DFT results

* α-cristobalite SiO2(101) with 4.9 single silanols per nm², band of the antisymmetric C-H stretch of CH3 bonded to O (2 modes per cell) at the reacting site after the step O-H* + Hf(MeCp)2Me(OMe) → O-Hf(MeCp)Me(OMe)* + MeCpH, 1.6 nm² cell: PBEsol (remark: not checked against measurements; the product may have lower forms) IR band intensity per simulation cell (electric field along the surface normal) 34 km/mol